Calculations on In<sub>2</sub>MgO<sub>6</sub>Sn (Pcca) with r2SCAN+rVV10 yield a net spin moment of 0.0 μ_B/atom.

With DFT (r2SCAN), we obtain for Mn2GeO4 (Pnma) a net spin moment of 0.0 μ_B/atom.

Calculations on La<sub>3</sub>MoS<sub>6</sub> (P2<sub>1</sub>/m) with r2SCAN+rVV10 yield a net spin moment of 0.0 μ_B/atom.

With r2SCAN+rVV10, we obtain for Al<sub>3</sub>NTe<sub>3</sub> (P4/m) a net spin moment of 0.0 μ_B/atom.